DFT results

Calculations on the etch step (*O)3Si(OH) + HF(g) + NH3(g) → (*O)2SiF(OH) + *OH + NH3(g) (HF breaking the Si-O back bond, with NH3 as the proton's relay) on a-SiO$_{2}$ with a free-OH surface coverage of 1.4 groups/nm² (reaction site: Si, initial bonds to O: 1.62, 1.64, 1.64 and 1.66 Å, bond broken: 1.66 Å, cell area: 1.45 nm²) with transition-state theory on HSE06-D3(BJ)//r²SCAN+rVV10 (remark: r2SCAN+rVV10 missed its lab check on barriers; a higher saddle may lie on the way; one patch of a glass that a learned potential made; one site of one small amorphous model; the barrier may be largely the molecule's release from another site; the saddle may be that of another motion; the surface is metastable, as it has a lower form) yield a log10 of the rate constant in s⁻¹ for reaction from the adsorbed state at 25 °C of -7.0, a log10 of the rate constant in s⁻¹ for reaction from the adsorbed state at 250 °C of 1.7 and a log10 of the rate constant in s⁻¹ for reaction from the adsorbed state at 600 °C of 6.3.